First-principles data

r²SCAN + spin-orbit coupling predicts that Ba2AlF7 [C2/c] has an energy separation of the spin-split valence bands of 0.00 meV, a k-linear spin-splitting coefficient of the valence band of 0.00 eV Å, a spin splitting of the conduction band of 0.00 meV and a spin-splitting parameter α of the conduction band of 0.00 eV Å.
r²SCAN + spin-orbit coupling predicts that Ba$_{2}$PtSe [R-3m, rhombohedral] has an energy separation of the spin-split valence bands of 0.00 meV, a k-linear spin-splitting coefficient of the valence band of 0.00 eV Å, a spin splitting of the conduction band of 0.00 meV and a spin-splitting parameter α of the conduction band of 0.00 eV Å.
r²SCAN + spin-orbit coupling predicts that KTlPbSe$_{2}$ [C2/m, monoclinic] has an energy separation of the spin-split valence bands of 0.00 meV, a k-linear spin-splitting coefficient of the valence band of 0.00 eV Å, a spin splitting of the conduction band of 0.00 meV and a spin-splitting parameter α of the conduction band of 0.00 eV Å.
r²SCAN + spin-orbit coupling gives orthorhombic Ba(H$_{2}$PO$_{4}$)$_{2}$ an energy separation of the spin-split valence bands of 0.00 meV, a k-linear spin-splitting coefficient of the valence band of 0.00 eV Å, a spin splitting of the conduction band of 0.00 meV and a spin-splitting parameter α of the conduction band of 0.00 eV Å.
r²SCAN + spin-orbit coupling gives SrNb$_{3}$O$_{7}$N [Cm, monoclinic] an energy separation of the spin-split valence bands of 0.00 meV and a spin splitting of the conduction band of 8 meV.
r²SCAN + spin-orbit coupling predicts that Au$_{2}$SbS$_{2}$ [C2/m, monoclinic] has an energy separation of the spin-split valence bands of 0.00 meV, a k-linear spin-splitting coefficient of the valence band of 0.00 eV Å, a spin splitting of the conduction band of 0.00 meV and a spin-splitting parameter α of the conduction band of 0.00 eV Å.
r²SCAN + spin-orbit coupling predicts that V3Ni5Sb5 [C2] has an energy separation of the spin-split valence bands of 0.00 meV, a k-linear spin-splitting coefficient of the valence band of 0.10 eV Å and a spin splitting of the conduction band of 11 meV.
r²SCAN + spin-orbit coupling gives LiScMo$_{2}$O$_{8}$ [P-3m1, trigonal] an energy separation of the spin-split valence bands of 0.00 meV, a k-linear spin-splitting coefficient of the valence band of 0.00 eV Å, a spin splitting of the conduction band of 0.00 meV and a spin-splitting parameter α of the conduction band of 0.00 eV Å.
r²SCAN + spin-orbit coupling predicts that C$_{9}$H$_{7}$N$_{3}$OS [P-1, triclinic] has an energy separation of the spin-split valence bands of 0.00 meV, a k-linear spin-splitting coefficient of the valence band of 0.00 eV Å, a spin splitting of the conduction band of 0.00 meV and a spin-splitting parameter α of the conduction band of 0.00 eV Å.
r²SCAN + spin-orbit coupling gives barium perrhenate (BaRe$_{2}$O$_{8}$) [P-3m1, trigonal] an energy separation of the spin-split valence bands of 0.00 meV, a k-linear spin-splitting coefficient of the valence band of 0.00 eV Å, a spin splitting of the conduction band of 0.00 meV and a spin-splitting parameter α of the conduction band of 0.00 eV Å.
r²SCAN + spin-orbit coupling gives Ag$_{4}$AlF$_{7}$ [C2/m, monoclinic] an energy separation of the spin-split valence bands of 0.00 meV, a k-linear spin-splitting coefficient of the valence band of 0.00 eV Å, a spin splitting of the conduction band of 0.00 meV and a spin-splitting parameter α of the conduction band of 0.00 eV Å.
r²SCAN + spin-orbit coupling gives CuAlSiSe4 [I-4] an energy separation of the spin-split valence bands of 0.00 meV, a k-linear spin-splitting coefficient of the valence band of 0.09 eV Å and a spin splitting of the conduction band of 10 meV.
r²SCAN + spin-orbit coupling gives C7H17NO2Si [P21] an energy separation of the spin-split valence bands of 0.00 meV and a spin splitting of the conduction band of 0.00 meV.
r²SCAN + spin-orbit coupling predicts that SrPt(PO$_{4}$)$_{2}$ [C2/c, monoclinic] has an energy separation of the spin-split valence bands of 0.00 meV, a k-linear spin-splitting coefficient of the valence band of 0.00 eV Å, a spin splitting of the conduction band of 0.00 meV and a spin-splitting parameter α of the conduction band of 0.00 eV Å.
r²SCAN + spin-orbit coupling gives tantalum pentoxide (Ta$_{2}$O$_{5}$) [C2/m, monoclinic] an energy separation of the spin-split valence bands of 0.00 meV, a k-linear spin-splitting coefficient of the valence band of 0.00 eV Å, a spin splitting of the conduction band of 0.00 meV and a spin-splitting parameter α of the conduction band of 0.00 eV Å.
r²SCAN + spin-orbit coupling gives Cs$_{2}$KBr$_{3}$ [P-3m1, trigonal] an energy separation of the spin-split valence bands of 0.00 meV, a k-linear spin-splitting coefficient of the valence band of 0.00 eV Å, a spin splitting of the conduction band of 0.00 meV and a spin-splitting parameter α of the conduction band of 0.00 eV Å.
r²SCAN + spin-orbit coupling predicts that Cs$_{2}$S$_{2}$O$_{3}$·H$_{2}$O [C2/m, monoclinic] has an energy separation of the spin-split valence bands of 0.00 meV, a k-linear spin-splitting coefficient of the valence band of 0.00 eV Å, a spin splitting of the conduction band of 0.00 meV and a spin-splitting parameter α of the conduction band of 0.00 eV Å.
r²SCAN + spin-orbit coupling predicts that Zn$_{2}$I$_{3}$Br [Pmm2, orthorhombic] has an energy separation of the spin-split valence bands of 0.00 meV, a k-linear spin-splitting coefficient of the valence band of 0.10 eV Å, a spin splitting of the conduction band of 0.00 meV and a spin-splitting parameter α of the conduction band of 0.16 eV Å.
r²SCAN + spin-orbit coupling predicts that Cs$_{2}$NaAlBi$_{2}$ [Ibam, orthorhombic] has an energy separation of the spin-split valence bands of 0.00 meV, a k-linear spin-splitting coefficient of the valence band of 0.00 eV Å, a spin splitting of the conduction band of 0.00 meV and a spin-splitting parameter α of the conduction band of 0.00 eV Å.
r²SCAN + spin-orbit coupling predicts that LiBa$_{2}$B$_{5}$O$_{10}$ [P2$_{1}$/m, monoclinic] has an energy separation of the spin-split valence bands of 0.00 meV, a k-linear spin-splitting coefficient of the valence band of 0.00 eV Å, a spin splitting of the conduction band of 0.00 meV and a spin-splitting parameter α of the conduction band of 0.00 eV Å.
r²SCAN + spin-orbit coupling gives RbBi$_{3}$S$_{5}$ [Pnma, orthorhombic] an energy separation of the spin-split valence bands of 0.00 meV, a k-linear spin-splitting coefficient of the valence band of 0.00 eV Å, a spin splitting of the conduction band of 0.00 meV and a spin-splitting parameter α of the conduction band of 0.00 eV Å.
r²SCAN + spin-orbit coupling gives C16H11ClN2OS2 [P-1] an energy separation of the spin-split valence bands of 0.00 meV, a k-linear spin-splitting coefficient of the valence band of 0.00 eV Å, a spin splitting of the conduction band of 0.00 meV and a spin-splitting parameter α of the conduction band of 0.00 eV Å.
r²SCAN + spin-orbit coupling gives CsTiSe2S [P-1] an energy separation of the spin-split valence bands of 0.00 meV, a k-linear spin-splitting coefficient of the valence band of 0.00 eV Å, a spin splitting of the conduction band of 0.00 meV and a spin-splitting parameter α of the conduction band of 0.00 eV Å.
r²SCAN + spin-orbit coupling gives CaHAt2 [P-1] an energy separation of the spin-split valence bands of 0.00 meV, a k-linear spin-splitting coefficient of the valence band of 0.00 eV Å, a spin splitting of the conduction band of 0.00 meV and a spin-splitting parameter α of the conduction band of 0.00 eV Å.
r²SCAN + spin-orbit coupling predicts that TlHSeO$_{4}$ [P2$_{1}$/m, monoclinic] has an energy separation of the spin-split valence bands of 0.00 meV, a k-linear spin-splitting coefficient of the valence band of 0.00 eV Å, a spin splitting of the conduction band of 0.00 meV and a spin-splitting parameter α of the conduction band of 0.00 eV Å.
r²SCAN + spin-orbit coupling predicts that KAcO$_{2}$ [R-3m, rhombohedral] has an energy separation of the spin-split valence bands of 0.00 meV, a k-linear spin-splitting coefficient of the valence band of 0.00 eV Å, a spin splitting of the conduction band of 0.00 meV and a spin-splitting parameter α of the conduction band of 0.00 eV Å.
r²SCAN + spin-orbit coupling gives Li$_{2}$In$_{2}$GeS$_{6}$ [Cc, monoclinic] an energy separation of the spin-split valence bands of 0.00 meV and a spin splitting of the conduction band of 0.00 meV.
r²SCAN + spin-orbit coupling gives tin(IV) selenite (Sn(SeO$_{3}$)$_{2}$) [P2$_{1}$/c, monoclinic] an energy separation of the spin-split valence bands of 0.00 meV, a k-linear spin-splitting coefficient of the valence band of 0.00 eV Å, a spin splitting of the conduction band of 0.00 meV and a spin-splitting parameter α of the conduction band of 0.00 eV Å.
r²SCAN + spin-orbit coupling predicts that wolframite-type scandium niobate has an energy separation of the spin-split valence bands of 0.00 meV, a k-linear spin-splitting coefficient of the valence band of 0.00 eV Å, a spin splitting of the conduction band of 0.00 meV and a spin-splitting parameter α of the conduction band of 0.00 eV Å.
r²SCAN + spin-orbit coupling gives Ba$_{3}$W$_{2}$O$_{9}$ [R-3m, rhombohedral] an energy separation of the spin-split valence bands of 0.00 meV, a k-linear spin-splitting coefficient of the valence band of 0.00 eV Å, a spin splitting of the conduction band of 0.00 meV and a spin-splitting parameter α of the conduction band of 0.00 eV Å.
r²SCAN + spin-orbit coupling gives K$_{2}$Sc$_{2}$As$_{2}$O [I4/mmm, tetragonal] an energy separation of the spin-split valence bands of 0.00 meV, a k-linear spin-splitting coefficient of the valence band of 0.00 eV Å, a spin splitting of the conduction band of 0.00 meV and a spin-splitting parameter α of the conduction band of 0.00 eV Å.
r²SCAN + spin-orbit coupling gives C12H13NO2 [P21] an energy separation of the spin-split valence bands of 0.00 meV and a spin splitting of the conduction band of 0.00 meV.